| formula | symmetry | functional | calculated E_g [eV] |
|---|---|---|---|
| Y6MgNi2 | Immm | r2SCAN | 0.00 |
| beta-gadolinium molybdate | P-421m | HSE06 | 5.09 |